PBEsol on HSE06 geometries predicts that a Si dangling bond (backed by two N and one O) with added Cl (charge 0; 0.1 Å into the amorphous SiO2 from the interface; nearest its centre are Cl at 1.0 Å, Si at 1.0 Å and N at 2.2 Å) in a stack of SiO2 on Si3N4 (remark: atoms' shifts narrowly missed their lab check; one small model of the interface) has a N 1s ΔBE due to the defect (initial state, single atom, r = 3.7 Å from the defect centre) of 0.09 eV, a Si 2p ΔBE due to the defect (initial state, single atom, r = 3.8 Å from the defect centre) of 0.04 eV, an O 1s ΔBE due to the defect (initial state, single atom, r = 4.2 Å from the defect centre) of 0.00 eV, a Si 2p ΔBE due to the defect (initial state, single atom, r = 4.2 Å from the defect centre) of 0.00 eV and a N 1s ΔBE due to the defect (initial state, single atom, r = 4.4 Å from the defect centre) of 0.04 eV.